Calculated properties

We ran r2SCAN+rVV10 on the band of the rock of CH2 bonded to two C (mixed with the skeletal bend at CH2 bonded to two C; the lower in wavenumber of 2 such; one mode per cell) at the reacting site after the step O-H* + SiMe3(NC4H8) → O-SiMe2(NC4H8)* + CH4 on SiO2 (amorphous, surface OH: 4.1 nm⁻²) (1.5 nm² supercell) (remark: not checked against measurements; one small patch, and a learned potential made the glass; the product may have lower forms) and found that its infrared intensity (per cell, field normal to the surface) is 0.0 km/mol.